Calculated properties

With r2SCAN+rVV10, we obtain for the reaction O-TiCl3* + H2O → O-TiCl2(OH)* + HCl (co-reactant's ligand exchange; following O-H* + TiCl4 → O-TiCl3* + HCl; the grafted Ti is bonded to one O and one OH of the surface) on hydroxylated anatase TiO2(001) with 4.7 terminal OH/nm² (1.28 nm² cell) (remark: other bonds change too) a zero-point correction to the reaction energy (from the separated reactants to the separated products) of -0.06 eV. With RPBE//r2SCAN+rVV10, we obtain for the reaction F(g) → F(surface) on initially unpassivated InP(110) with fluorine adsorbed to an areal density of 4.1 atoms/nm² (1.47 nm² cell) (remark: r2SCAN+rVV10 missed its lab check on metals; a rebuilt layer, which a real surface needn't reach) a mean reaction energy (from zero up to this coverage) of -4.01 eV. Calculations on an O atom (neighbours Ga at 1.83 Å (which has 3 O), Zn at 1.97 Å (4 O), Ga at 2.11 Å (5 O); 2.0 Å from the defect) at an O vacancy holding one H (charge 0; as H on metal; the missing O was bonded to 2 Ga and 2 Zn; nearest metals Zn at 1.9 Å, Zn at 2.0 Å, Ga at 2.4 Å, Ga at 2.4 Å and Zn at 3.1 Å) in amorphous ternary oxide containing gallium and zinc in a mole ratio of 1 to 1 with r²SCAN (remark: a learned potential made the glass; this form is never the stable one in HSE06) yield a net s spin on the atom (in its PAW sphere) of 0.010 electrons and a net p spin on the atom (in its PAW sphere) of 0.114 electrons. With G₀W₀@r2SCAN, we obtain for free-standing monolayer 1T-HfSe2 a calculated band gap of 2.03 eV. With PBEsol at r2SCAN's lattice, we obtain for a nearest-neighbor P_Si–C_i pair in 4H-SiC (4H polytype, charge +1, Cs symmetry, local vibrational mode: the highest of 4, mainly a stretch of C-C) (remark: the ground state's spin is unsure) a harmonic wavenumber of 1472 cm-1. With rev-vdW-DF2, we obtain for an ordered monolayer of the phosphonic acid C6H7O3P (R-PO(OH)2 → RPO3* + H2, R = phenyl) on bare Cu(111) (5.21 molecules per nm², 2 per cell) (remark: this kind of calculation missed its lab check; includes a rearrangement of the surface; without spin, though the layer may be magnetic) a monolayer thickness (from the uncoated surface's top atom to the molecules', not counting H) of 6.9 Å. With transition-state theory on r2SCAN+rVV10, we obtain for the reaction Si-C + H2 → Si-H + H-C of one molecule with one Si-C bond in hydrogenated amorphous silicon-carbon alloy (a-SiC:H) with 42 at.% H (model composition Si40C44H60) (at one 1.88 Å bond picked as typical, with the attacked Si bonded to 1 H and 3 C, and the leaving C to 2 H and 2 Si at angles of 108°, 111° and 112° to the bond) (remark: not checked against measurements; the glass is a bond-switching model; other bonds change too; may be several orders of magnitude too high; no tunnelling or back reaction) a log10 of the rate constant in s⁻¹ (once the molecule is beside the bond, 25 °C) of -31.0 and a log10 of the rate per bond in s⁻¹ (in equilibrium with the gas at 1 bar, 25 °C) of -40.7. With r2SCAN + spin-orbit coupling, we obtain for L12 TiRh3 (r2SCAN structure) a mean Fermi velocity of 5.45 ×10⁵ m/s. With RPBE//rev-vdW-DF2, we obtain for the reaction TiCl4* + H* → TiCl3* + HCl* on Al-terminated γ-TiAl(110) (remark: this method puts whole depositions too far uphill; may include the slab's own magnetism) a reaction energy (each species adsorbed separately) of 1.73 eV. With scalar-relativistic CCSD(T), we obtain for an isolated C⁰–Te⁰ atom pair (lowest electronic state found, spin-unrestricted) (remark: unlike r2SCAN's) a net number of unpaired spins (1 Å apart) of 0.00. Calculations on Mo(CO)6 adsorbed on amorphous SiO2 with 4.1 OH per nm² (1.45 nm² cell) with transition-state theory on ωB97M-V//r2SCAN+rVV10 (remark: not checked against measurements; one patch of a glass that a learned potential made; the slab has a lower form) yield a Arrhenius activation energy of molecular desorption (250 °C) of 0.67 eV, a log10 of the rate constant of molecular desorption in s⁻¹ (150 °C) of 9.6, a log10 of the rate constant of molecular desorption in s⁻¹ (250 °C) of 11.1, a log10 of the rate constant of molecular desorption in s⁻¹ (350 °C) of 12.2 and a log10 of the rate constant of molecular desorption in s⁻¹ (450 °C) of 12.9. Calculations on the gas-phase reaction HfBr3 → HfBr2 + Br with RPBE//PBE0-D3(BJ) (remark: not checked against measurements) yield a reaction enthalpy at 298 K of 412.4 kJ/mol.